Computed values

| Crystal | Symmetry | Theory | Surface energy per unit area [J/m2] |
|---|---|---|---|
| KTbGeS₄ (10-4) | P2₁, monoclinic | DFT (r2SCAN) | 0.27 |
| Cu₂ZnSiSe₃S (010) | Cm, monoclinic | r2SCAN+rVV10 | 0.72 |